Calculated properties

r2SCAN+U gives Ni$_{2}$VO$_{3}$(PO$_{4}$) [Cm] a Ni-projected mean phonon frequency of 193 cm^-1, a V-projected mean phonon frequency of 410 cm^-1, a P-projected mean phonon frequency of 635 cm^-1 and an O-projected mean phonon frequency of 488 cm^-1.

r2SCAN+U gives WOF3 [P212121] (at 600 K) a cutoff frequency for 50% of the phonon heat transport of 41 cm^-1 and a cutoff frequency for 90% of the phonon heat transport of 765 cm^-1.

PBEsol+SOC gives Pt$_{2}$CuIn [P4/mmm] a plasma frequency ω$_{p}$ of 4.7 eV, a root-mean-square Fermi velocity of 0.69 ×10⁶ m/s, a ħω_ln of 11 meV, a root-mean-square phonon energy ħω_2 weighted by electron–phonon coupling of 13 meV, a product λ⟨ω²⟩ of electron-phonon coupling strength and mean-square phonon energy of 27 meV² and a λ-weighted median phonon energy of 12 meV.

r2SCAN meta-GGA gives MgZn7O8 [Cm] a gravimetric heat capacity at constant volume (298 K) of 0.517 J/(g K).

r2SCAN meta-GGA predicts that α-LaB$_{3}$O$_{6}$ has an ε(0) of 8.9.

r2SCAN meta-GGA gives MgCd3Te4 [Amm2] a refractive index n$_{a}$ (E ∥ a) of 2.597, a n$_{b}$ of 2.589 and a n$_{c}$ of 2.589.

r2SCAN+rVV10 predicts that Cs2Gd6N2Te7 [C2/m] (at 600 K) has a median mean free path Λ of thermal energy carriers of 8.0 nm, a median group velocity of heat-carrying phonons of 1.5 km/s and a thermal-conductivity-weighted median phonon lifetime of 5.6 ps.

r2SCAN+rVV10 and r2SCAN predicts that MoSeS [P-6m2] has an averaged LO-phonon energy E$_{LO}$ of 38 meV.